Simulation summary

HSE06 on r²SCAN+rVV10 geometries gives zinc blende GaN with Ca on 33.3% of the cation sites and Nb on 16.7% of the cation sites (stress-free, one quasi-random Ga24Ca16Nb8N48 cell) (remark: this method missed its lab check) a calculated band gap (counting any defect levels) of 1.7 eV. DFT (LDA) gives zinc-blende-type GaN alloyed with Ca and Sn at cation fractions of 25% and 25%, respectively (fully relaxed Ga$_{24}$Ca$_{12}$Sn$_{12}$N$_{48}$ supercell, one special quasi-random structure) (remark: the same calculation in HSE06 missed its lab check) a calculated band gap (counting any defect levels) of 0.2 eV. r²SCAN+rVV10 gives a perovskite CaTiO$_3$/CaZrO$_3$ (001) superlattice (P21 phase, 1/1 stacking of cation planes, no applied stress) (remark: not checked against measurements) a calculated band gap of 3.1 eV. HSE06 on r²SCAN+rVV10 geometries gives Gd-doped polar orthorhombic HfO$_2$ (Pca2₁) with Gd on 12.5% of cation sites and charge-compensating vacancies on 3.12% of O sites (coherent with the (001) plane of the polar phase at +2% biaxial strain, in its own most stable orientation, one SQS supercell (Hf$_{28}$Gd$_4$O$_{62}$)) (remark: not checked against measurements; 4f levels left out) a calculated band gap (counting any defect levels) of 5.4 eV. DD-PBE0 on r²SCAN+rVV10 geometries gives anatase TiO$_2$:Zn,W (1 Zn and 1 W at Ti sites, 16-formula-unit cell) (lowest-energy configuration found, zero stress, space group Pmm2) (remark: not checked against measurements) a calculated band gap of 3.4 eV. DFT (LDA) predicts that tetragonal P42/nmc HfO$_2$ with Ho substituting 6.25% of the cation sites and charge-compensating vacancies on 1.56% of the O sites (fully relaxed Hf$_{30}$Ho$_2$O$_{63}$ supercell, one special quasi-random structure) (remark: not checked against measurements; 4f levels left out) has a calculated band gap (counting any defect levels) of 4.3 eV. DFT-r2SCAN gives antipolar orthorhombic (Pbca) Hf$_{0.5}$Zr$_{0.5}$O$_2$ doped with 12.5 cat.% Eu, charge-compensated by oxygen vacancies on 3.12% of the O sites (fully relaxed Hf$_{14}$Zr$_{14}$Eu$_4$O$_{62}$ supercell, one special quasi-random structure) (remark: not checked against measurements; 4f levels left out) a calculated band gap (counting any defect levels) of 4.2 eV. HSE06 on r²SCAN+rVV10 geometries predicts that rock salt-type AlN:Be,Sn (8.33% Be, 8.33% Sn, relative to all cations) (fully relaxed Al$_{40}$Be$_4$Sn$_4$N$_{48}$ supercell, one special quasi-random structure) (remark: this method missed its lab check) has a calculated band gap (counting any defect levels) of 4.7 eV. HSE06 on r²SCAN+rVV10 geometries gives wurtzite GaN with Ca on 16.7% of the cation sites and Zr on 16.7% of the cation sites ((0001) film at +2% biaxial strain, one quasi-random Ga32Ca8Zr8N48 cell, uniform polarization reversal through the layered hexagonal structure) a calculated band gap (at the transition state) of 2.3 eV. DD-PBE0 on r²SCAN+rVV10 geometries gives perovskite BaZrO3 with 1 Sc for Zr and 1 F for O in 8 formula units (lowest arrangement found, stress-free, space group Pm) (remark: not checked against measurements; its symmetry isn't settled) a calculated band gap of 5.0 eV. DD-PBE0 on r²SCAN+rVV10 geometries predicts that perovskite BaTiO$_3$ with 1 Ba replaced by Na and 1 Ti by Nb in a supercell of 8 formula units (one quasirandom arrangement, vanishing stress tensor, sp. gr. R3m) (remark: not checked against measurements) has a calculated band gap of 3.6 eV. r²SCAN+rVV10 gives the AbbA BcA-stacked PtSSe/GaS heterobilayer with PtSSe on top (Se-Pt-S from the bottom) (registry given bottom first, anions in caps, strained to a shared lattice constant a) (remark: not checked against measurements) a calculated band gap of 1.8 eV. HSE06 on r²SCAN+rVV10 geometries gives a bilayer of SnSSe (Se-Sn-S from the bottom) on ZrSe$_2$ in AbC AcB stacking (registry given bottom first, anions in caps, strained to a shared lattice constant a) (remark: not checked against measurements) a calculated band gap of 1.1 eV. HSE06 on r²SCAN+rVV10 geometries gives Sc-doped polar orthorhombic HfO$_2$ (Pca2₁) with Sc on 6.25% of cation sites and charge-compensating vacancies on 1.56% of O sites ((111)-oriented film at -3% epitaxial strain, biaxial, one Hf$_{30}$Sc$_2$O$_{63}$ special quasirandom structure, uniform switching through the t-phase) a calculated band gap (at the transition state) of 5.4 eV. HSE06 on r²SCAN+rVV10 geometries gives P42/nmc HfO$_2$ with 12.5% of the cations replaced by La, compensating V_O on 3.12% of O sites, and a clustered arrangement of the dopants on neighbouring sites (fully relaxed Hf$_{28}$La$_4$O$_{62}$ supercell) (remark: not checked against measurements; the tetragonal cell is distorted, and is tetragonal only on average) a calculated band gap (counting any defect levels) of 5.7 eV. HSE06 on r²SCAN+rVV10 geometries gives wz-Al$_{0.67}$Sc$_{0.33}$N:Ca,Ti with 2.08% Ca and 2.08% Ti as percentages of all cation sites (unstressed, one Al$_{30}$Sc$_{16}$TiCaN$_{48}$ SQS, +P to −P along the lowest unconstrained path located, 48 f.u. switched) a calculated band gap (at the transition state) of 2.6 eV. HSE06 on r²SCAN+rVV10 geometries predicts that Sr-doped polar orthorhombic ZrO$_2$ (Pca2₁) with Sr on 6.25% of cation sites and charge-compensating vacancies on 3.12% of O sites (ε = 0% (biaxial), (111) film, Zr$_{30}$Sr$_2$O$_{62}$ SQS supercell, uniform P reversal, oxygen moving across the cation planes via a Pbcm structure) has a calculated band gap (at the transition state) of 4.8 eV. HSE06 on r²SCAN+rVV10 geometries gives the AbC AbC-stacked PtSSe/PtS$_2$ heterobilayer with PtSSe on top, ordered S-Pt-Se from the bottom (registry given bottom first, anions in caps, strained to a shared lattice constant a) (remark: not checked against measurements) a calculated band gap of 1.5 eV. optB86b-vdW gives a parallel bilayer of CdI$_2$-type ZnBr$_2$ on ZrSe$_2$ in AbC BcA stacking (registry given bottom first, anions in caps, strained to a shared lattice constant a) (remark: not checked against measurements) a calculated band gap of 0.4 eV. r²SCAN+rVV10 gives a GaSe-like AlTe monolayer supported on a polar α-In$_2$Se$_3$-like In$_2$S$_3$ monolayer (1×1 on 1×1 supercell, polar layer strained to match, its dipole pointing toward the GaSe-type AlTe on its fourfold side) (remark: not checked against measurements) a calculated band gap of 1.0 eV. HSE06 on r²SCAN+rVV10 geometries gives antipolar orthorhombic (Pbca) Hf$_{0.5}$Zr$_{0.5}$O$_2$ doped with 6.25 cat.% Sr, charge-compensated by oxygen vacancies on 3.12% of the O sites (coherent with the (111) plane of the polar phase at +2% biaxial strain, in its own most stable orientation, one SQS supercell (Hf$_{15}$Zr$_{15}$Sr$_2$O$_{62}$)) (remark: not checked against measurements) a calculated band gap (counting any defect levels) of 5.5 eV. DFT-HSE06 predicts that Se-for-anion substituted Pca21 HfO$_2$, 1.56% of the anion sites (fully relaxed Hf$_{32}$O$_{63}$Se supercell) (remark: not checked against measurements) has a calculated band gap (counting any defect levels) of 4.6 eV. DD-PBE0 on r²SCAN+rVV10 geometries predicts that rock-salt MgO with 2 Sc for Mg and 1 Mg vacancy in 16 formula units (lowest arrangement found, stress-free, space group Fmm2) (remark: not checked against measurements) has a calculated band gap of 7.7 eV. HSE06 on r²SCAN+rVV10 geometries predicts that perovskite CaTiO3 with 4 Sr for Ca and 4 Zr for Ti in 8 formula units (one quasi-random cell, stress-free, space group P1) (remark: not checked against measurements) has a calculated band gap of 4.3 eV. HSE06 on r²SCAN+rVV10 geometries gives layer-ordered wurtzite AlN with Y on 16.7% of cation sites, all in every second (0001) cation layer (free of stress, Al$_{40}$Y$_8$N$_{48}$ per cell, easiest unconstrained route found for 180° polarization switching in 48 formula units) a calculated band gap (at the transition state) of 4.0 eV. HSE06 on r²SCAN+rVV10 geometries gives Y-doped polar orthorhombic HfO$_2$ (Pca2₁) with Y on 6.25% of cation sites and charge-compensating vacancies on 1.56% of O sites ((001) film, ε$_{xx}$ = ε$_{yy}$ = -1%, single SQS cell (Hf$_{30}$Y$_2$O$_{63}$), lowest unconstrained switching pathway found, 32 f.u. switched) a calculated band gap (at the transition state) of 5.2 eV. HSE06 on r²SCAN+rVV10 geometries gives antipolar orthorhombic (Pbca) ZrO2 with S on 3.12% of the anion sites (stress-free, Zr32O62S2 cell) (remark: not checked against measurements) a calculated band gap (counting any defect levels) of 4.4 eV. HSE06 on r²SCAN+rVV10 geometries predicts that tetragonal P42/nmc ZrO$_2$ with Ho substituting 12.5% of the cation sites and charge-compensating vacancies on 3.12% of the O sites (fully relaxed Zr$_{28}$Ho$_4$O$_{62}$ supercell, one special quasi-random structure) (remark: not checked against measurements; 4f levels left out) has a calculated band gap (counting any defect levels) of 5.6 eV. HSE06 on r²SCAN+rVV10 geometries predicts that Hf$_{0.5}$Zr$_{0.5}$O$_2$, tetragonal, S.G. P42/nmc, cation sites 9.38% Y and 9.38% V (fully relaxed Hf$_{13}$Zr$_{13}$Y$_3$V$_3$O$_{64}$ supercell, one special quasi-random structure) (remark: not checked against measurements) has a calculated band gap (counting any defect levels) of 3.6 eV. r²SCAN+rVV10 predicts that zinc-blende-type AlN alloyed with Mg and W at cation fractions of 6.25% and 2.08%, respectively (fully relaxed Al$_{44}$Mg$_3$WN$_{48}$ supercell, one special quasi-random structure) (remark: the same calculation in HSE06 missed its lab check) has a calculated band gap (counting any defect levels) of 2.3 eV. HSE06 on r²SCAN+rVV10 geometries gives antipolar orthorhombic (Pbca) ZrO2 with Zn on 3.12% of the cation sites and W on 3.12% of the cation sites (stress-free, one quasi-random Zr30ZnWO64 cell) (remark: not checked against measurements) a calculated band gap (counting any defect levels) of 3.9 eV. HSE06 on r²SCAN+rVV10 geometries gives the polar o-phase of Hf$_{0.5}$Zr$_{0.5}$O$_2$ (Pca2₁) ((101)-oriented film at +2% epitaxial strain, biaxial, one Hf$_{16}$Zr$_{16}$O$_{64}$ special quasirandom structure, uniform switching through the t-phase) (remark: the tetragonal structure is distorted) a calculated band gap (at the transition state) of 5.8 eV.